With r2SCAN+rVV10, we obtain for the reaction Sc-O + H2O → Sc-OH + H-O of one molecule with one Sc-O bond in amorphous Sc2O3 (at one 2.14 Å bond picked as typical, with the attacked Sc bonded to 6 O, and the leaving O to 4 Sc at angles of 97°, 98° and 118° to the bond, at the transition state) (remark: a learned potential made the glass; other bonds change too; the attacked bond doesn't fully break) an atoms-in-molecules (AIM) charge on the Sc undergoing attack of 2.05 e, a net Bader charge on the departing O of -1.41 e, a Bader charge of the oxygen from the molecule of -1.32 e and a Bader effective charge of the H atom that undergoes transfer of 0.62 e.